Ba1 Cr2 S4 (Pmmn) | r2SCAN meta-GGA | electrons per atom (filled shells, Ba 5p): 6.0 | band centre from the valence band top (filled shells, Ba 5p): -12.72 eV | electrons per atom (filled shells, Cr 3d): 4.7 | band centre from the valence band top (filled shells, Cr 3d): -1.88 eV | electrons per atom (filled shells, S 3p): 4.9 | band centre from the valence band top (filled shells, S 3p): -2.52 eV